Computed values

aqueous cleavage of the Si-C bond of SiF3-CH=CH2 (a cluster model of a low-k film, as made or after a plasma) by water, alternative associative route rather than the lowest found, in neat water with 3 additional explicit waters by ωB97M-V/C-PCM//B3LYP-D4 (remark: this method missed its lab check) → overall free-energy barrier ΔG‡ (25 °C, largest climb from the reactants or any earlier minimum) 130.3 kJ mol⁻¹
Si–H bond-breaking reaction of SiH(OH)2-H with water in the aqueous phase, +3 explicit H2O, pure H2O, associative by r²SCAN-D4/SMD//B3LYP-D4 (remark: this method missed its lab check) → overall free-energy barrier ΔG‡ (25 °C, largest climb from the reactants or any earlier minimum) 77.4 kJ mol⁻¹, common logarithm of the transition-state theory (TST) rate per bond per second in pure water at 25 °C -0.8